Calculations on Ni3CuInBi (space group No. 187) with LDA yield a formation enthalpy of 0.1 eV per atom.
With mBEEF, we obtain for Pb3BeS2Se2 (space group No. 160) (remark: doubtful: it includes the strain energy of another functional's geometry) a formation enthalpy of -0.4 eV per atom.
Calculations on Ta3Nb2W3 (space group Immm) with r2SCAN+SOC (remark: doubtful: it includes the strain energy of another functional's geometry) yield a formation enthalpy of -0.1 eV per atom.
With PET-OMat-S (machine-learned potential), we obtain for Sc3Au5 (space group P4/mmm) a formation enthalpy of -0.8 eV per atom.
With PET-MAD-S 1.6 (machine-learned potential), we obtain for Ir3Pd5 (space group Cmmm) a formation enthalpy of 0.2 eV per atom.
Calculations on Hf4Mo (space group R-3m) with rev-vdW-DF2 (remark: doubtful: it includes the strain energy of another functional's geometry) yield a formation enthalpy of 0.0 eV per atom.
Calculations on Ag2CuPO4 (space group No. 1) with BEEF-vdW yield a formation enthalpy of -1.2 eV per atom.
With PET-MAD-S 1.6 (machine-learned potential), we obtain for NaGaAs (space group C2/m) a formation enthalpy of -0.5 eV per atom.